{"formula": "tetragonal Pd6Tl2H", "sg": "P4/mmm", "xc": "r2SCAN+DMFT at 600 K with a fixed double counting, paramagnetic", "DMFT gap in the paramagnetic phase [eV]": 0.0, "DMFT mass enhancement": 1.03, "γ_DMFT per f.u. [mJ/(mol K²)]": 5.3, "largest unscreened (instantaneous) local moment along one axis within DMFT [Bohr magnetons]": 0.66, "maximum single-axis long-lived local moment of the paramagnetic phase from DMFT [Bohr magnetons]": 0.02}
{"formula": "Co2ZnGe", "sg": "Fm-3m", "case": "double counting: fixed, kelvin: 600", "xc": "PBEsol+DMFT at 600 K with a fixed double counting, paramagnetic", "DMFT gap in the paramagnetic phase [eV]": 0.0, "DMFT mass enhancement": 1.50, "γ_DMFT per f.u. [mJ/(mol K²)]": 9.8, "maximum single-axis long-lived local moment of the paramagnetic phase from DMFT [Bohr magnetons]": 0.20, "largest unscreened (instantaneous) local moment along one axis within DMFT [Bohr magnetons]": 1.35}
{"formula": "Ti2ReIr", "sg": "P4/mmm", "xc": "r2SCAN+DMFT at 600 K with a fixed double counting, paramagnetic", "DMFT gap in the paramagnetic phase [eV]": 0.0, "DMFT mass enhancement": 1.05, "γ_DMFT per f.u. [mJ/(mol K²)]": 1.8, "largest unscreened (instantaneous) local moment along one axis within DMFT [Bohr magnetons]": 1.54, "maximum single-axis long-lived local moment of the paramagnetic phase from DMFT [Bohr magnetons]": 0.03}
{"formula": "Co6AlSi", "sg": "P4/mmm", "xc": "PBEsol+DMFT at 600 K with a fixed double counting, paramagnetic", "DMFT gap in the paramagnetic phase [eV]": 0.0, "DMFT mass enhancement": 4.42, "γ_DMFT per f.u. [mJ/(mol K²)]": 194.6, "largest unscreened (instantaneous) local moment along one axis within DMFT [Bohr magnetons]": 1.84, "maximum single-axis long-lived local moment of the paramagnetic phase from DMFT [Bohr magnetons]": 1.55}
{"formula": "Cr2CAs", "sg": "R-3m", "case": "double counting: fixed, bands: r2scan, kelvin: 600", "xc": "r2SCAN+DMFT at 600 K with a fixed double counting, paramagnetic", "DMFT gap in the paramagnetic phase [eV]": 0.0, "maximum single-axis long-lived local moment of the paramagnetic phase from DMFT [Bohr magnetons]": 0.70, "largest unscreened (instantaneous) local moment along one axis within DMFT [Bohr magnetons]": 2.10}
{"formula": "tetragonal NaMnAs", "sg": "P4/nmm", "case": "double counting: following, kelvin: 600", "xc": "PBEsol+DMFT at 600 K, paramagnetic", "DMFT gap in the paramagnetic phase [eV]": 0.7, "maximum single-axis long-lived local moment of the paramagnetic phase from DMFT [Bohr magnetons]": 4.56, "largest unscreened (instantaneous) local moment along one axis within DMFT [Bohr magnetons]": 4.61}
{"formula": "tetragonal CrRu4Ga3", "sg": "I4/mmm", "case": "double counting: fixed, kelvin: 600", "xc": "PBEsol+DMFT at 600 K with a fixed double counting, paramagnetic", "DMFT gap in the paramagnetic phase [eV]": 0.0, "DMFT mass enhancement": 2.00, "γ_DMFT per f.u. [mJ/(mol K²)]": 52.0, "long-time local moment from DMFT [Bohr magnetons]": 2.00, "instantaneous on-site magnetic moment m_inst (DMFT) [Bohr magnetons]": 2.68}
{"formula": "Mn3RuN", "sg": "Pm-3m", "case": "double counting: fixed, bands: r2scan, kelvin: 600", "xc": "r2SCAN+DMFT at 600 K with a fixed double counting, paramagnetic", "DMFT gap in the paramagnetic phase [eV]": 0.0, "maximum single-axis long-lived local moment of the paramagnetic phase from DMFT [Bohr magnetons]": 2.78, "largest unscreened (instantaneous) local moment along one axis within DMFT [Bohr magnetons]": 3.15}